First-principles data

According to DFT-PBEsol, SnSi3CGe3 (Cm) (+0.75% biaxial strain in the (010) plane) has a maximum first-shell Si–neighbour separation r_max of 2.607 Å and a lattice strain Δd/d0 of the (010) planes of -0.629 %.
According to DFT-PBEsol, SnSiSe4 (C2) (+0.5% biaxial strain in the (001) plane) has a maximum first-shell Si–neighbour separation r_max of 2.301 Å and a lattice strain Δd/d0 of the (001) planes of -0.320 %.
According to DFT-r2SCAN, MoSi₆W₂ (C2/m, No. 12) (-0.5% (010) biaxial strain) has a maximum first-shell Si–neighbour separation r_max of 2.625 Å and a lattice strain Δd/d0 of the (010) planes of 0.243 %.
At the DFT-r2SCAN level, Si₄TiV (F222, No. 22) (+1% (100) biaxial strain) shows a maximum first-shell Si–neighbour separation r_max of 2.780 Å and a lattice strain Δd/d0 of the (100) planes of -0.317 %.
According to DFT-PBEsol, Co₂PdRuSi₈ (Pmmm, No. 47) (under an applied pressure of 16 GPa) has a maximum first-shell Si–neighbour separation r_max of 2.627 Å and a relative volume change of -7.464 %.
At the DFT-PBE level, GeN₈Si₅ (Pm, No. 6) (+0.8% [100] uniaxial strain) shows a maximum first-shell Si–neighbour separation r_max of 1.769 Å and a mean transverse strain ε_trans of -0.212 %.
At the PBE+D3(BJ) level, Se₂Si (Ibam, No. 72) (+1.5% (100) biaxial strain) shows a maximum first-shell Si–neighbour separation r_max of 2.302 Å and a lattice strain Δd/d0 of the (100) planes of -0.848 %.
At the DFT-r2SCAN level, Si₂Ta₂TiZr (Amm2, No. 38) (under an applied pressure of 3 GPa) shows a maximum first-shell Si–neighbour separation r_max of 2.949 Å and a relative volume change of -1.929 %.
At the DFT-r2SCAN level, C₃GeSi₃Sn (Cm, No. 8) (+0.75% (001) biaxial strain) shows a maximum first-shell Si–neighbour separation r_max of 1.978 Å and a lattice strain Δd/d0 of the (001) planes of -0.476 %.
According to DFT-PBEsol, GeSi₃Ti₃Zr (Pm, No. 6) (-0.75% (010) biaxial strain) has a maximum first-shell Si–neighbour separation r_max of 2.821 Å and a lattice strain Δd/d0 of the (010) planes of 0.566 %.
At the DFT-PBE level, Ge3SiO8 (P2) (+3% uniaxial strain along [100]) shows a maximum first-shell Si–neighbour separation r_max of 1.870 Å and a mean transverse strain ε_trans of -0.719 %.
At the DFT-PBE level, CaNiO₆Si₂ clinopyroxene (-1% [001] uniaxial strain) shows a maximum first-shell Si–neighbour separation r_max of 1.696 Å and a mean transverse strain ε_trans of 0.224 %.